First-principles data

Mn substituting for Ti at the coincidence interface of C54 TiSi2(001) with Ti-terminated TiN(111), one solute atom per 1.38 nm², matched at 7:19 surface cells, rotated by 4.2°, TiN strained by -3.1% and -3.6%, with a the shortest axis and c the longest; PBEsol (remark: not checked against measurements; an idealized interface, with no sites tried inside the TiN; the host has moments that may be an artifact; the interface was relaxed in a higher electronic state); impurity segregation energy at the most favourable site with respect to a substitutional lattice site in bulk TiSi₂ (negative = exothermic) -0.88 eV
substitutional Sn on Ti sites at the (113) twin boundary of C54-TiSi₂, A = 0.72 nm² per solute, unit cell set with c > b > a; PBEsol (remark: not checked against measurements; the solute relaxes over 1 Å off that site); impurity segregation energy at the most favourable site with respect to a substitutional lattice site in bulk TiSi₂ (negative = exothermic) -1.93 eV